compound  symmetry  functional  plasma frequency [eV]  root-mean-square Fermi velocity [×10⁵ m/s]  ρ·λ [×10⁻¹⁶ Ω m²]  minimum plasma frequency [eV]  maximum plasma frequency [eV]  electrical resistivity times electron mean free path (ρ·λ) for transport along the best axis [×10⁻¹⁶ Ω m²]
Ac1 Pt1 Sn2  Cmcm  DFT-r2SCAN  4.15  6.89  20.5  2.81  4.77  16.2
B2 Ca1 La1 Pd8  P6/mmm  DFT-r2SCAN  3.64  6.15  24.1  2.61  5.10  12.9
Al1 Co1 Fe1 Ga1  Pmmm  DFT-r2SCAN  4.20  4.44  13.7  3.94  4.33  12.1
Y2Rh5Ga2Bi  P4/mbm  DFT-r2SCAN  3.20  5.60  28.4  1.31  5.21  10.8